formula, space group, theory, lattice parameter along the a axis [angstrom], b-axis lattice constant [angstrom], c-axis lattice parameter [angstrom], calculated density [g cm⁻³], average distance from each atom to its closest neighbor [angstrom], min. internuclear distance [angstrom]
TiMo, Cmmm, DFT-r2SCAN, 3.180, 4.666, 4.274, 7.532, 2.663, 2.663